compound, space group, system, method, ħω_p (Drude) [eV]
TiReMn, P-3m1, -, "r2SCAN, from the optical spectrum", 4.21
cubic Laves phase CaAl2, -, -, "r2SCAN, from the optical spectrum", 6.01
Hf2Te3I, P3m1, -, "r2SCAN, from the optical spectrum", 3.02
Sr2Zn3, No. 71, "wavelength: 555, thickness: 10", "PBEsol, from the optical spectrum", 3.82